{"formula": "Ca₄Ir₃RhAg₂", "sg": "Cm, no. 8", "xc": "r²SCAN+SOC", "ΔHf [eV atom⁻¹]": -0.34}
{"formula": "Sc₂InGa₃N₆", "sg": "P3̄m1, no. 164", "case": "keeping the Sc₂InAl₃N₆ lattice", "xc": "r2SCAN", "mean nearest-neighbour (NN) spacing [Å]": 2.135, "mean bond length between the Ga site and its 6 nearest neighbours [Å]": 2.112}
{"formula": "Rb₂AuI", "sg": "P4/mmm, no. 123", "case": "keeping the Rb₂AuBr lattice", "xc": "HSE12s", "theoretical smallest direct gap [eV]": 2.752}
{"formula": "ordered Ga₀.₈Al₀.₂N", "sg": "R3m, no. 160", "xc": "optB86b-vdW", "me* [m0]": 0.19}